DFT results

pyrite CuS2 (110) on top of tetragonal ScVO4 (101) by r2SCAN+rVV10 (remark: this method failed a lab check: work of separation) -> separation work 0.44 J m⁻²
RhPb on ZnSe(001) by r2SCAN with HSE06 band edges (remark: this method failed its lab check) -> n-type barrier height 1.27 eV, p-type barrier height 1.02 eV